First-principles data

crystal & space group & case & method & remark & smallest-magnitude ⁹³Nb A-tensor eigenvalue [MHz] & ⁹³Nb HFC principal value (middle in magnitude) [MHz] & largest-magnitude principal value of the ⁹³Nb hyperfine tensor [MHz] & core-polarization contribution to the ⁹³Nb isotropic hyperfine coupling constant [MHz] \\
\hline
monoclinic HfO2 & P21/c & Nb on Hf's site next to Si on Hf's site, charge -2, spin 1/2, about C1 symmetry, nucleus: Nb with 7 O at 2.09 to 2.30 Å, part of the defect and with the most spin & HSE06 & transition-metal guests' couplings missed their lab check; may be spin-contaminated; much of the isotropic part may be the PAW potential's error; the PAW potential put a test molecule's isotropic part far off; the orbital term is left out, and may be large & -409 & -531 & -624 & -88.5 \\